## Sr₃In₆PbAs₅ (space group P-62m), middle impurity pair
DFT (LDA) results
calculated ε(lowest unoccupied) − ε(highest occupied): 0.000 eV